DFT results

Task: estimate the r2SCAN+rVV10 result for Ag2HgSiSe3S (space group Cm).
Answer: electron density-of-states effective mass 0.19 mₑ, conduction-band effective DOS at 300 K 2.1e+18 cm⁻³, energy separation between the two lowest conduction bands 1.66 eV, effective hole mass 0.88 mₑ, effective hole mass for density of states calculations 1.4 mₑ and N<sub>v</sub> at 300 K 4.1e+19 cm⁻³

Task: estimate the r²SCAN result for TcLaBaN<sub>4</sub> (space group No. 11).
Answer: electron density-of-states effective mass 2.5 mₑ, conduction-band effective DOS at 300 K 9.6e+19 cm⁻³, energy separation between the two lowest conduction bands 0.33 eV, effective hole mass 6.5 mₑ, effective hole mass for density of states calculations 7.6 mₑ and N<sub>v</sub> at 300 K 5.2e+20 cm⁻³